| Formula | System | Theory | Remark | Quadrupole coupling C_Q of ¹⁷O [MHz] | Field-gradient asymmetry η |
|---|---|---|---|---|---|
| amorphous InGaZnO4 of low density (4.75 g/cm³) | O atom (bonded to 1 In and 2 Ga; to 1 In, 1 Ga and 1 Zn without the defect; 1.76 Å from the defect) at an O vacancy (charge 0; the missing O was bonded to 2 In, 1 Ga and 1 Zn; nearest metals Ga at 2.0 Å, Zn at 2.5 Å, In at 2.6 Å, In at 2.9 Å and Zn at 3.3 Å) | r2SCAN meta-GGA | such values missed their lab check; a learned potential made the glass; the sign means little, as η is near 1 | 5.50 | 0.91 |